Within transition-state theory on optB88-vdW//r2SCAN+rVV10, the reaction SiMe2Cl2 → SiC2H6Cl* + Cl* (SiMe2Cl2 = dichlorodimethylsilane) on amorphous Si3N4 with 4.3 NH2 and 4.3 NH per nm² (1.16 nm² cell, gas at 10 Pa) (remark: r2SCAN+rVV10 missed its lab check on sticking probabilities; its edge-sharing tetrahedra may be unusually reactive; one patch of a glass that a learned potential made; the slab has a lower form; with estimated vibrations) is found to have a decadic logarithm of the rate coefficient in s⁻¹ for reaction out of the adsorbed state at 250 °C of 5.0.
Within RPBE, the Σ9 (221)[1-10] symmetric tilt grain boundary in bcc Mo (remark: not checked against measurements) is found to have a work of separation, W_sep of 3.72 J/m^2.
Within r2SCAN+rVV10, a (110)-oriented rock-salt SrO/BaO superlattice (1 and 1 cation planes in turn, stress-free, space group P4mm, pseudocubic axes a ≤ b) (remark: this method missed its lab check; functionals disagree on how polar it is; the cell is polar, so this may be a frozen ferroelectric's response) is found to have a soft-mode frequency ωs in the a direction of 83 cm-1, a soft-mode wavenumber along b of 83 cm-1, a soft-mode frequency (E ∥ c) of 36 cm-1, a relative weight of the soft mode in the phonon part of the permittivity (E ∥ a) of 0.67, a fractional soft-mode contribution to ε_ion along b of 0.67 and a soft-mode fraction of the ionic dielectric constant along c of 0.99.
a substrate-free ZrO2 film 8 cation layers thick, cut parallel to the (011) plane of the monoclinic P21/c crystal (with 2 × (O replaced by 2 F) on each face per 38 Å² cell) was studied in r2SCAN+rVV10 (remark: not checked against measurements), where its mean bond distance for surface fluorine with 1 nearest-neighbour cation equals 1.89 Å, its mean QTAIM charge of surface fluorine bonded to 1 cation equals -0.66 e, its average bond length d_avg of surface F coordinated to 2 metal atoms equals 2.11 Å, its average net atomic charge (Bader) of surface fluorine with 2 cation neighbors equals -0.75 e, its average bond length d_avg of surface F coordinated to 3 metal atoms equals 2.27 Å and its average net atomic charge (Bader) of surface fluorine with 3 cation neighbors equals -0.79 e.